Simulation summary

| Compound | Theory | Mean Fermi velocity ⟨vF⟩ [10⁵ m/s] |
|---|---|---|
| L10 PdAu | AM05 | 5.024 |
| PdCoO2 delafossite | GGA-PBE | 4.419 |